Formula	Space group	Case	Theory	Result
monoclinic hafnium dioxide	P2₁/c	substitutional lanthanum impurity at the hafnium site neighboring a substitutional tungsten impurity at the hafnium site (La(Hf)–W(Hf)), charge 0, spin 1/2, about C1 symmetry, nucleus: O with 1 W at 2.08 Å and 3 Hf at 2.18 to 2.29 Å, 2.08 Å from the atom with the most spin	DD-PBE0 on HSE06 geometries	isotropic hyperfine interaction with the oxygen-17 nucleus 0.32 MHz; electron–nuclear dipolar coupling constant T for ¹⁷O (A∥ = A_iso + 2T) -4.33 MHz; eQV_zz/h at the ¹⁷O nucleus -2.35 MHz; site spin magnetisation (Voronoi-cell integration) 0.032 electrons
ordered Hf₀.₅Zr₀.₅O₂	Pc	substitutional gallium impurity at the hafnium site neighboring a substitutional tungsten impurity at the hafnium site (Ga(Hf)–W(Hf)), polar orthorhombic phase, Hf and Zr in alternate (001) planes, charge -1, spin 1, about C1 symmetry, nucleus: O with 1 W at 2.05 Å, 1 Hf at 2.11 Å and 1 Zr at 2.15 Å, 2.05 Å from the atom with the most spin	HSE06	isotropic hyperfine interaction with the oxygen-17 nucleus 2.53 MHz; electron–nuclear dipolar coupling constant T for ¹⁷O (A∥ = A_iso + 2T) 2.35 MHz; eQV_zz/h at the ¹⁷O nucleus 2.69 MHz; quadrupolar asymmetry parameter ηQ 0.85; site spin magnetisation (Voronoi-cell integration) 0.077 electrons; s contribution to the site's PAW-sphere spin magnetisation -0.001 electrons